formula, system, theory, remark, smallest-magnitude principal value of the ¹³C hyperfine tensor [MHz], principal ¹³C hyperfine coupling constant of intermediate magnitude [MHz], largest-magnitude principal component of the carbon-13 HFC tensor [MHz], core spin-polarisation contribution to the ¹³C Fermi contact term [MHz]
3C-SiC, "V_Si defect, 3C polytype, charge -1, spin 3/2, about Td symmetry, nucleus: C with 3 Si at 1.83 Å, with the most spin, mean of 4 alike", HSE06, -, 29.1, 29.1, 81.3, -20.0
cubic diamond (C), "Cl_C defect, charge 0, spin 3/2, about C2v symmetry, nucleus: C with 4 C at 1.54 to 1.56 Å, 2.55 Å from the atom with the most spin, mean of 4 alike", HSE06, the ground state is unsure, 8.23, 8.56, 9.83, -0.30